| Formula | Symmetry | System | Functional | Result |
|---|---|---|---|---|
| (1 0 0) Sc₃SiN surface | P4/mbm | 9.1 Å thick layer | r2SCAN meta-GGA | work function Φ 2.4 eV |
| (0 1 0) CdNiF₄ surface | Cmmm | 10.4 Å thick layer | N12-SX | calculated band gap 3.9 eV |